Computed values

With PBEsol, we obtain for ordered Ge0.5Sn0.5S0.5Se0.5 in R3m, rhombohedral a bulk modulus of 49 GPa. Calculations on beta-tin Si in I41/amd with GFN1-xTB (tight binding) yield a bulk modulus of 119 GPa. In the lab, Si (Fd-3m) shows a bulk modulus of 97.9 GPa (diamond anvil XRD). Calculations on ScInN2 in P3m1 (+2.4% biaxial strain in the (0001) plane) with PBEsol yield a bulk modulus of 103 GPa. Calculations on AlB2-type B2Zr (at a pressure of 5 GPa) with PET-OMAD-S (machine-learned potential) yield a bulk modulus of 234 GPa. Experimentally, B2Zr (P6/mmm) at ambient pressure has a bulk modulus of 218 GPa. Calculations on rock-salt SrO in Fm-3m with PBEsol yield a bulk modulus of 94 GPa. When SrO (Fm-3m) is measured, the bulk modulus is 91 GPa (halite, 298 K, isothermal). With PBEsol, we obtain for HfNiSi in F-43m, cubic a bulk modulus of 168 GPa. With PBEsol, we obtain for AlGa2PSb2 in I-4m2, tetragonal a bulk modulus of 60 GPa. Calculations on TaTiW2 in P4mm, tetragonal with PET-OMat-S (machine-learned potential) yield a bulk modulus of 198 GPa. Calculations on ScAgO2 in P63/mmc with PET-OMAD-S (machine-learned potential) yield a bulk modulus of 134 GPa. With MACE-MPA-0 (machine-learned potential), we obtain for CGeMoW in P3m1, trigonal a bulk modulus of 217 GPa. With PBEsol, we obtain for wurtzite BP in P6_3mc, hexagonal a bulk modulus of 170 GPa. Experiment gives BP (zincblende, F-43m) a bulk modulus of 170 GPa. Calculations on GeMgSe3 in R-3, rhombohedral with PET-OMAD-S (machine-learned potential) yield a bulk modulus of 61 GPa.